Simulation summary

When RbSnGeSiP3 in I4/m is calculated with r²SCAN+rVV10, the net magnetic moment is 0.00 μB/atom.
We ran r²SCAN on orthorhombic Pd4Te in Fdd2 and found that its net magnetic moment is 0.00 μB/atom.
When orthorhombic CdS in Imm2 is calculated with r²SCAN+rVV10, the net magnetic moment is 0.00 μB/atom.
When tetragonal AgGaS2 is calculated with r²SCAN+rVV10, the net magnetic moment is 0.00 μB/atom.
We ran r²SCAN on MnP-type FeAs and found that its net magnetic moment is 0.00 μB/atom.
We ran r²SCAN+rVV10 on orthorhombic HgF2·H2O in Pcca and found that its net magnetic moment is 0.00 μB/atom.
We ran r²SCAN+rVV10 on tetragonal KTh2ONF4 in I-4m2 and found that its net magnetic moment is 0.00 μB/atom.
When orthorhombic Sc2ZnTe in Cmcm is calculated with r²SCAN (remark: the magnetic order is undecided), the net magnetic moment is 0.11 μB/atom.
We ran HSE06+D3 on orthorhombic LiCu2PS4 in Pnma and found that its net magnetic moment is 0.00 μB/atom.
When MgSc2NbN4 in Cmmm is calculated with r²SCAN, the net magnetic moment is 0.00 μB/atom.
When rhombohedral SrBiO3 in R-3 is calculated with r²SCAN, the net magnetic moment is 0.00 μB/atom.
We ran r²SCAN on orthorhombic UTaN3 in Pnma and found that its net magnetic moment is 0.39 μB/atom.